We ran r2SCAN meta-GGA on La2RhPd3Al4 (P-4m2, #115) and found that its incompressibility is 105 GPa.
When BiCdSe2Br (Pnma, #62) is calculated with r2SCAN+rVV10, the incompressibility is 41 GPa.
When KPb (I4_1/acd, #142) is calculated with r2SCAN meta-GGA, the incompressibility is 13 GPa.
When VSb2 (vanadium diantimonide) (C2/m, #12) is calculated with r2SCAN meta-GGA, the incompressibility is 80 GPa.